When CaNiRhGe₂ (space group I-4m2) is calculated with r²SCAN, the net magnetization is 0.07 μB per atom.